Computed values

## HgCdS$_2$ (Pna2$_1$, #33)
r2SCAN+rVV10 and r2SCAN results
remark: signs depend on the cell's orientation
piezoelectric constant d15: 25.1 pC/N
piezoelectric constant d24: 22.9 pC/N
piezoelectric constant d31: 7.6 pC/N
piezoelectric constant d32: 7.8 pC/N
piezoelectric constant d33: -14.4 pC/N